A Ga atom (bonded to 4 O at 1.80 to 1.88 Å) (the highest in coupling of 3 such) in amorphous-phase InGaZnO$_{4}$ (defect-free, quenched sample 3) was studied in HSE06 on r²SCAN geometries (remark: such values missed their lab check; a learned potential made the glass), where its C_Q (e²qQ/h) of ⁷¹Ga equals 21.7 MHz.